Calculated properties

Calculations on SnSi2O6 (C222) with DFT (PBE) (remark: doubtful: the cell and its end members may not have kept one structure) yield an excess enthalpy over a mechanical mixture of P6422 SiO2 and P6422 SnO2 of 4.085 meV atom⁻¹.